DFT results

a 5-atom Zn cluster on monolayer 1T-PtSe2, unreacted with the surface by DFT-PBEsol (remark: the same calculation in r2SCAN+rVV10 missed its lab check; the flat form isn't level) → energy of the heaped or upright form less the flat-lying form 0.17 eV